Simulation summary

- tetragonal spinel copper(II) chromite, (101)-oriented surface, outermost layer Cr, subsurface Cu, from the bulk band edges: r2SCAN ionization energy 2.6 eV
- stannite CoCu2S4Si: r2SCAN net spin moment 0.0 μB/atom